K2S3 (space group Cmc21, #36), (100) slab, 10.7 Å slab; PBE0@PBE; ionization potential 5.80 eV
ZrSSe (space group P-3m1, #164), two-dimensional crystal, 2-layer-thick film; rev-vdW-DF2; ionization potential 6.02 eV
Sc4InN5 (space group I4/m, #87), (100) slab, 10.8 Å slab; GGA-PBE; ionization potential 3.86 eV
beta-GaSe, two-dimensional crystal, 3-layer-thick film; LDA; ionization potential 5.53 eV; vs expt.: GaSe (phase not stated): ionisation energy = 5.4 eV
NaBiF6 (space group Fm-3m, #225), (001) slab, 8.6 Å slab; HSE06@PBE; ionization potential 11.92 eV
HfZrSe4 (space group C2/m, #12), two-dimensional crystal, 2-layer-thick film; LDA; ionization potential 5.66 eV
polar orthorhombic ZrO2, (100) slab, 10.5 Å slab; r²SCAN; ionization potential 7.64 eV
GaAlN2 (space group R3m, #160), (11-20) slab, 4.7 Å slab; GGA-PBEsol; ionization potential 5.41 eV
SrCa2F6 (space group Immm), (110) surface, 9.8 Å film; PBE+D3(BJ); ionization potential 7.83 eV
InGaAsSb (space group P3m1, #156), (11-20) slab, 6.4 Å slab; GGA-PBEsol; ionization potential 4.85 eV
PbF2 (space group P41212), (001) surface, 6.0 Å film; r²SCAN+D3(BJ); ionization potential 6.27 eV
orthorhombic tridymite (SiO2) (space group C2221, #20), (110) slab, 13.1 Å slab; HSE06@PBE; ionization potential 7.78 eV; vs expt.: SiO2 (amorphous): ionisation energy = 9.4 eV
Mo2S3Te (space group Cm, #8), two-dimensional crystal, layer number N = 1; r²SCAN+D3(BJ) (remark: doubtful); ionization potential 6.16 eV
ZrTiSnSe6, sheet; r²SCAN; ionization potential 5.87 eV
SnSi2Ge3 (space group P3m1), (11-20) surface, 6.0 Å film, hydrogen-capped; r²SCAN; ionization potential 4.83 eV
ScInN2 (space group R-3m, #166), (11-20) slab, 11.5 Å slab; HSE; ionization potential 4.53 eV